the reaction MoI4(g) + SiH4(g) → Mo(s) + SiI4(g) + 2 H2(g) by ωB97M(2) with measured sublimation enthalpies (remark: the same calculation in ωB97M-V missed its lab check) -> change in enthalpy on reaction, ΔH, at 298 K -2.22 eV
reaction NbH3Cp2(g) + 2 SiHCl3(g) + 11/6 H2(g) → NbSi2(s) + CpH(g) + 5/3 CH3CCH(g) + 6 HCl(g) by CCSD(T) with measured sublimation enthalpies and rev-vdW-DF2's formation energy of the solid -> change in enthalpy on reaction, ΔH, at 298 K 5.58 eV
reaction CoCp2(g) + 2 Al(CH3)2Cl(g) + 6 H2(g) → CoAl(s) + Al(CH3)Cl2(g) + 2 CH3CHCH2(g) + 2 C2H4(g) + CH3(g) + 2 CH4(g) by ωB97M(2) with measured sublimation enthalpies and rev-vdW-DF2's formation energy of the solid (remark: the same calculation in ωB97M-V missed its lab check) -> change in enthalpy on reaction, ΔH, at 298 K -0.82 eV
the reaction Ti(N(CH3)2)4(g) + 3/2 [Al(N(CH3)2)3]2(g) → Al3Ti(s) + 13 CH3NCH2(g) + 13/2 H2(g) by ωB97M(2) with measured sublimation enthalpies and rev-vdW-DF2's formation energy of the solid (remark: the same calculation in ωB97M-V missed its lab check) -> change in enthalpy on reaction, ΔH, at 298 K 19.91 eV
the reaction Ni(iPr-dad)2(g) + 6 Al(CH3)2Cl(g) → NiAl3(s) + 3 Al(CH3)Cl2(g) + 6 CH3CCH(g) + 3/2 C2H2(g) + 4 HCN(g) + 14 H2(g), iPr-dad: 1,4-diisopropyl-1,4-diazabutadiene by ωB97M-V with measured sublimation enthalpies and rev-vdW-DF2's formation energy of the solid (remark: this method missed its lab check) -> change in enthalpy on reaction, ΔH, at 298 K 22.41 eV
reaction Ru(EtCp)2(g) + 14 (CH3)2NNH2(g) → Ru(s) + 14 CH3NCH2(g) + 14 HCN(g) + 23 H2(g) by CCSD(T) with measured sublimation enthalpies -> change in enthalpy on reaction, ΔH, at 298 K 17.65 eV
reaction 2 Co(EtCp)2(g) + 9 Al(CH3)3(g) + 47/2 H2(g) → Co2Al9(s) + 14 C2H4(g) + 27 CH4(g) by ωB97M-V with measured sublimation enthalpies and rev-vdW-DF2's formation energy of the solid (remark: this method missed its lab check) -> change in enthalpy on reaction, ΔH, at 298 K -15.56 eV
reaction TiCl4(g) + 4 SiH2I2(g) → TiSi2(s) + 2 SiCl2(g) + 8 HI(g) by CCSD(T) with measured sublimation enthalpies and rev-vdW-DF2's formation energy of the solid -> change in enthalpy on reaction, ΔH, at 298 K 7.05 eV
reaction MoH2Cp2(g) + Si2Cl6(g) + 3 H2(g) → MoSi2(s) + 2 CpH(g) + 6 HCl(g) by ωB97M(2) with measured sublimation enthalpies and rev-vdW-DF2's formation energy of the solid (remark: the same calculation in ωB97M-V missed its lab check) -> change in enthalpy on reaction, ΔH, at 298 K 3.05 eV
reaction 1/2 [RhCl(PF3)2]2(g) + 1/2 chd(g) → Rh(s) + 1/2 C6H6(g) + 2 PF3(g) + HCl(g), chd: 1,3-cyclohexadiene by ωB97M-V with measured sublimation enthalpies (remark: this method missed its lab check) -> change in enthalpy on reaction, ΔH, at 298 K 0.45 eV
the reaction 8 Al(CH3CH(CH2)CH3)3(g) + RuCl2(CO)3(g) → RuAl6(s) + 2 AlCl(g) + 12 CH3CH(CH3)CH3(g) + 12 CH3C(CH2)CH3(g) + 3 CO(g) by ωB97M-V with measured sublimation enthalpies and rev-vdW-DF2's formation energy of the solid (remark: this method missed its lab check) -> change in enthalpy on reaction, ΔH, at 298 K 0.47 eV
reaction Ir(CH2CHCHCH2)Cp(g) + 47/4 O2(g) → Ir(s) + 9 CO2(g) + 11/2 H2O(g) by ωB97M(2) with measured sublimation enthalpies (remark: the same calculation in ωB97M-V missed its lab check) -> change in enthalpy on reaction, ΔH, at 298 K -51.62 eV